Calculated properties

Within DD-PBE0 on HSE06 geometries, interstitial cadmium (Cd$_{i}$) in c-silicon (charge +1, spin 1/2, about Td symmetry, nucleus: Si with 4 Si at 2.35 Å, 9.73 Å from the atom with the most spin, mean of 12 alike) (remark: this charge is never the stable one; probably depends on the cell's size) is found to have a ∫(ρ↑ − ρ↓) dV over the atom's Voronoi cell of 0.005 electrons.